CH2C(O)CC(CH)O adsorbed on Mo(110)
functional: RPBE//rev-vdW-DF2
remark: the same calculation in rev-vdW-DF2 missed its lab check
formation energy (against CH4(g), H2O(g) and H2(g)): 6.74 eV

CH3C(O)2CC(CH)O adsorbed on Ru(10-15)
functional: r2SCAN+rVV10//rev-vdW-DF2
remark: the same calculation in rev-vdW-DF2 missed its lab check
formation energy (against CH4(g), H2O(g) and H2(g)): 4.81 eV

F_O defect in amorphous InGaZnO₄, O site, host distances d(O–Ga) = 1.86, 1.90 Å, d(O–Zn) = 2.06 Å, d(O–In) = 2.29 Å, E_F = E_CBM, μ = ½E(F₂) and ½E(O₂)
functional: DD-PBE0
remark: a learned potential made the glass; not checked against measurements; one site in one model
formation energy (charge +1): 0.00 eV

CH2C(O)CCHCHC adsorbed on Rh(211)
functional: r2SCAN+rVV10//rev-vdW-DF2
remark: the same calculation in rev-vdW-DF2 missed its lab check; the slab's lower magnetic state isn't used
formation energy (against CH4(g), H2O(g) and H2(g)): 5.97 eV

cyclo[C(CCH)CCCHCH]* on Ir(211)
functional: optB88-vdW//rev-vdW-DF2
remark: the same calculation in rev-vdW-DF2 missed its lab check
formation energy (against CH4(g) and H2(g)): 7.71 eV